Calculated properties

PBE gives Cd1 Hg1 S3 Zn1 (#156) (+2% biaxial strain in the (0001) plane, indexed on the ordered cell) a lattice constant a of 4.170 Å and a lattice constant c of 9.921 Å. PBE gives ScNbB2 (Pmn21) a lattice constant a of 3.162 Å, a lattice constant b of 6.475 Å, a lattice constant c of 4.772 Å, a density of 5.422 g/cm³, a mean distance to the nearest neighbour of 2.145 Å and a shortest distance between two atoms of 1.849 Å.